{"formula": "tetragonal MgO₂Zn", "sg": "P4/mmm", "case": "under uniaxial strain of +1.5% in the [110] direction", "xc": "r2SCAN", "E_strained − E_unstrained [meV per atom]": 1.226, "stress along the uniaxial loading direction (positive for tension) [GPa]": 2.791}
{"formula": "tetragonal BiCa₂MgN", "sg": "P4/mmm", "case": "at the lattice parameters of Ca₂MgNSb", "xc": "optPBE-vdW", "lowest zone-centre optic mode frequency (negative when imaginary) [cm-1]": 83.98}
{"formula": "cubic AuMgPdTi", "sg": "F4̄3m", "xc": "rVV10", "lowest zone-centre optic mode frequency (negative when imaginary) [cm-1]": 74.80}
{"formula": "Ag3Cd", "sg": "Pm-3m", "xc": "OFR2", "formation energy [eV per atom]": -0.05}
{"formula": "CaSnSeO6", "sg": "P312", "xc": "PBEsol", "formation energy [eV per atom]": -1.66}
{"formula": "cubic AlAsO₆Sr₂", "sg": "Fm3̄m", "xc": "HLE16", "remark": "doubtful", "mh* (harmonic average over directions) [m_e]": 1.156}
{"formula": "cubic InMgPdRu", "sg": "F4̄3m", "case": "-2.4% biaxial strain in (111), no Poisson relaxation", "xc": "r2SCAN", "mean nearest-neighbour (NN) spacing [Å]": 2.688, "shortest In nearest-neighbour distance [Å]": 2.692, "largest In–ligand distance in the first coordination shell [Å]": 2.740}
{"formula": "monoclinic Ga₄LuY₃", "sg": "Cm", "xc": "PBEsol", "polycrystalline shear wave velocity [km/s]": 2.653, "θD from the mean sound velocity [K]": 309.3}
{"formula": "hexagonal Al₂LaRh₃", "sg": "P6/mmm", "xc": "PET-OMat-S (machine-learned potential)", "average volume per atom [Å^3/atom]": 17.7}
{"formula": "trigonal C₆MoTa₄V", "sg": "P3̄m1", "xc": "PBEsol", "density of electronic states g(E) within roughly 0.4 eV on either side of the Fermi level [states/eV per atom]": 0.423, "isotropic shear modulus μ (Hill approximation) [GPa]": 218.8, "Hill-averaged Young's modulus [GPa]": 540.0, "elastic stiffness c11 [GPa]": 617.6, "elastic stiffness c12 [GPa]": 173.8, "elastic stiffness c13 [GPa]": 226.6}
{"formula": "CdMgZnSSe2", "sg": "Cc", "case": "-0.75% uniaxial strain along [010]", "xc": "PBEsol", "lowest zone-centre optic mode frequency (negative when imaginary) [cm-1]": 45.25, "direction-averaged optical dielectric constant": 6.060, "directionally averaged long-wavelength refractive index": 2.462}
{"formula": "SrCa2Ga", "sg": "P4mm", "xc": "r2SCAN", "phonon contribution to the basal-plane electrical resistivity at 300 K [μΩ·cm]": 35.16, "c-axis electron-phonon resistivity at 300 K [μΩ·cm]": 29.61, "dimensionless electron–phonon coupling λel-ph": 0.341, "electron MFP at 300 K [nm]": 7.117}